Task: estimate the DFT-PBEsol result for a Sn_In center in cubic Ni3In (#221) (on 1 of 8 sublattice sites).
Answer: average DOS within approximately ±0.4 eV of the Fermi level 1.144 states/eV per atom, near-E_F spin polarization -23.67 %, net spin magnetic moment per cell 4.801 μ_B and largest on-site spin moment 0.220 μ_B

Task: estimate the vdW-DF2 result for Nb substituting for Hf in HfCr2Al5 (C2/m) (1 in 4).
Answer: average DOS within approximately ±0.4 eV of the Fermi level 0.750 states/eV per atom, near-E_F spin polarization 25.13 %, net spin magnetic moment per cell 19.91 μ_B and largest on-site spin moment 2.580 μ_B

Task: estimate the DFT (r2SCAN) result for antiperovskite Ca3SnO.
Answer: onset of the high-absorption region (α ≥ 10/μm) 0.438 eV, reflectivity at 589 nm 28.18 %, index of refraction at 589 nm 2.978, extinction coefficient at 589 nm 0.871, index of refraction at 193 nm 1.018 and extinction coefficient at 193 nm 1.537

Task: estimate the DFT-PBEsol result for orthorhombic Hf2TaGe6 (#21).
Answer: ΔH_f -0.5 eV atom⁻¹

Task: estimate the vdW-DF2 result for a (100) slab of monoclinic Au8Zn2Sn (#12) (thickness t = 21.2 Å).
Answer: average DOS within approximately ±0.2 eV of the Fermi level 0.287 states/eV per atom

Q: What does AM05 give for a Ta_Hf center in trigonal Cu2HfP2 (#164) (on 1 of 6 sublattice sites) (remark: doubtful: it includes the strain energy of another functional's geometry)?
A: The ΔE_sub is 1.9 eV.

Task: estimate the r²SCAN+D3(BJ) result for a sheet of Bi2Se2Te (R3m) (2 layers).
Answer: cleavage energy E_cl 0.4 J m⁻²

Task: estimate the DFT (r2SCAN) result for a (001) slab of tetragonal IrRh8 (#139) (thickness t = 3.8 Å).
Answer: theoretical band-gap energy 0.0 eV

Q: What does DFT (r2SCAN) give for monoclinic Mg3Y4Co2 (#10)?
A: The volume per atom is 24 Å3/atom.

Q: What does MACE-MPA-0 (machine-learned potential) give for Br substituting for Se (next to 2 Ti and 1 Zr) in a sheet of HfZrTi2Se8 (1 in 32)?
A: The ΔE_sub is -0.7 eV.

Task: estimate the DFT (r2SCAN) result for Y2Pd5SiGe (P4mm).
Answer: mass density 8.615 g cm⁻³, average nearest-neighbor distance ⟨d_NN⟩ 2.610 angstrom, unit cell dimension a 4.159 angstrom, cell parameter along the c axis 9.033 angstrom, average distance from Si to its 5 nearest neighbors 2.390 angstrom and average distance from Ge to its 5 nearest neighbors 2.464 angstrom

Q: What does HISS give for a (110) slab of orthorhombic CaPd2Sb (#62) (thickness t = 7.8 Å)?
A: The theoretical band-gap energy is 0.0 eV.